First-principles data

ordered HgSe0.5Te0.5 in P3m1, No. 156 / PBE / lowest optical phonon at the zone centre (negative if imaginary) 18.39 cm⁻¹
HgSeTe2Zn2 in P3m1, No. 156, (0001)-plane biaxial strain: -2.4% / PBEsol / lowest optical phonon at the zone centre (negative if imaginary) 21.56 cm⁻¹
trigonal BaSi2 in P-3m1, -3% biaxial strain in the (0001) plane / PBE / lowest optical phonon at the zone centre (negative if imaginary) 135.8 cm⁻¹
In3PSb2 in I-4m2, No. 119, (001)-plane biaxial strain: +0.5% / PBE / lowest optical phonon at the zone centre (negative if imaginary) 35.71 cm⁻¹
Y2ZrO5 in Pnma / MACE-MPA-0 (machine-learned potential) / lowest optical phonon at the zone centre (negative if imaginary) 66.69 cm⁻¹
MoSe2 (molybdenum(IV) selenide), nanosheet / r2SCAN / lowest optical phonon at the zone centre (negative if imaginary) 167.2 cm⁻¹
Ge2O6W in C222, No. 21 / PET-OMat-S (machine-learned potential) / lowest optical phonon at the zone centre (negative if imaginary) -314.0 cm⁻¹
AgBrClLi in P3m1, No. 156, (10-10)-plane biaxial strain: +3% / PBE+D4 / lowest optical phonon at the zone centre (negative if imaginary) -169.8 cm⁻¹
Hg2Mn3O5 in I4/mmm / MACE-MPA-0 (machine-learned potential) / lowest optical phonon at the zone centre (negative if imaginary) 23.80 cm⁻¹
AsGeMgN in P3m1, No. 156 / r2SCAN / lowest optical phonon at the zone centre (negative if imaginary) 131.2 cm⁻¹
ordered Sn0.3Si0.7 in R3m, No. 160 / PBEsol / lowest optical phonon at the zone centre (negative if imaginary) 43.67 cm⁻¹
ordered LuIn0.5Ga0.5O3 in P-6m2, No. 187 / PBEsol / lowest optical phonon at the zone centre (negative if imaginary) -59.00 cm⁻¹